1. N1 Zr2(101) surface in I41/amd, 8.1 Å thick layer: r²SCAN mean NN distance 2.176 Å, geometric slab thickness excluding atomic radii 6.785 Å, shortest interatomic contact 2.084 Å
2. LaRuNiAs2 in P4/nmm: r²SCAN a 4.283 Å, unit-cell parameter c 9.596 Å, mass density 8.460 g/cm^3, mean NN distance 2.579 Å, shortest interatomic contact 2.395 Å
3. Rb6TeSF2 in Fm-3m: LDA Voigt–Reuss–Hill shear modulus 15.10 GPa, VRH-averaged elastic modulus E 38.24 GPa, Poisson's ratio (Hill) 0.266, v_L (polycrystal) 3.412 km s⁻¹, aggregate shear-wave velocity V_S 1.926 km s⁻¹, Debye temperature from elastic constants 207.6 K
4. Ca3Ni2Sn4 in C2/m: MACE-MPA-0 (machine-learned potential) Voigt–Reuss–Hill shear modulus 19.87 GPa, VRH-averaged elastic modulus E 52.03 GPa, Poisson's ratio (Hill) 0.309, v_L (polycrystal) 3.639 km s⁻¹, aggregate shear-wave velocity V_S 1.912 km s⁻¹, Debye temperature from elastic constants 220.1 K